First-principles data

Compound & Symmetry & System & Functional & Remark & Result \\
\hline
CaAuCd & Pnma & r2SCAN-optimized geometry with lattice parameters b < a < c & PBEsol + Boltzmann transport with a constant mean free path & the same calculation in r2SCAN missed its lab check; a component's sign depends on the scattering that is assumed & ordinary low-field Hall coefficient RH for B ∥ a at 295 K (negative for electrons) 2.86 ×10⁻¹⁰ m³/C; initial slope dρ_H/dB of the ordinary Hall resistivity for B ∥ b at 295 K (negative if electron-like) -1.52 ×10⁻¹⁰ m³/C; RH (ordinary, B → 0, B ∥ c, T = 295 K, negative if electron-like) 0.980 ×10⁻¹⁰ m³/C; ordinary ⟨RH⟩ (295 K, B → 0, orientation average) 0.772 ×10⁻¹⁰ m³/C \\
LaFe4P12 & Im-3 & r2SCAN structure & PBEsol + Boltzmann transport with a constant relaxation time & the same calculation in r2SCAN missed its lab check on Hall coefficients for a constant mean free path & initial slope dρ_H/dB of the ordinary Hall resistivity at 295 K (negative if electron-like) 10.2 ×10⁻¹⁰ m³/C \\
Sc4Rh7Ge6 & Im-3m & r2SCAN structure & HSE06 + Boltzmann transport with a constant relaxation time & the same calculation in r2SCAN missed its lab check on Hall coefficients for a constant mean free path & initial slope dρ_H/dB of the ordinary Hall resistivity at 295 K (negative if electron-like) 0.792 ×10⁻¹⁰ m³/C \\
LaAuSn & P63mc & structure optimized with r2SCAN & LAK + Boltzmann transport with a constant mean free path & the same calculation in r2SCAN missed its lab check; its Fermi surface is small, so slight doping could change this greatly & ordinary low-field Hall coefficient RH for B ∥ a at 295 K (negative for electrons) -38.6 ×10⁻¹⁰ m³/C; RH (ordinary, B → 0, B ∥ c, T = 295 K, negative if electron-like) 241 ×10⁻¹⁰ m³/C; ordinary ⟨RH⟩ (295 K, B → 0, orientation average) 54.7 ×10⁻¹⁰ m³/C \\
fluorite-type LaH2 & Fm-3m & r2SCAN structure & PBEsol + Boltzmann transport with a constant mean free path & the same calculation in r2SCAN missed its lab check & initial slope dρ_H/dB of the ordinary Hall resistivity at 295 K (negative if electron-like) -0.171 ×10⁻¹⁰ m³/C \\
MoAs2 & C2/m & r2SCAN structure, axes b < c < a & HSE06 + Boltzmann transport with a constant relaxation time & the same calculation in r2SCAN missed its lab check on Hall coefficients for a constant mean free path; a component's sign depends on the scattering that is assumed; so anisotropic that a polycrystal's value can lie far from the mean & ordinary ⟨RH⟩ (295 K, B → 0, orientation average) -1.25 ×10⁻¹⁰ m³/C \\
Mo3S4 & R-3 & structure optimized with r2SCAN & HSE06 + Boltzmann transport with a constant relaxation time & the same calculation in r2SCAN missed its lab check on Hall coefficients for a constant mean free path; the mean Hall coefficient's sign depends on the scattering that is assumed & ordinary low-field Hall coefficient RH for B ∥ a at 295 K (negative for electrons) 7.63 ×10⁻¹⁰ m³/C; RH (ordinary, B → 0, B ∥ c, T = 295 K, negative if electron-like) 23.8 ×10⁻¹⁰ m³/C; ordinary ⟨RH⟩ (295 K, B → 0, orientation average) 13.0 ×10⁻¹⁰ m³/C \\
YRh3Si2 & Imma & structure optimized with r2SCAN, axes chosen so that b > a > c & LAK + Boltzmann transport with a constant relaxation time & the same calculation in r2SCAN missed its lab check on Hall coefficients for a constant mean free path; a component's sign depends on the scattering that is assumed; so anisotropic that a polycrystal's value can lie far from the mean & ordinary low-field Hall coefficient RH for B ∥ a at 295 K (negative for electrons) 12.8 ×10⁻¹⁰ m³/C; initial slope dρ_H/dB of the ordinary Hall resistivity for B ∥ b at 295 K (negative if electron-like) 27.8 ×10⁻¹⁰ m³/C; RH (ordinary, B → 0, B ∥ c, T = 295 K, negative if electron-like) 33.9 ×10⁻¹⁰ m³/C; ordinary ⟨RH⟩ (295 K, B → 0, orientation average) 24.8 ×10⁻¹⁰ m³/C \\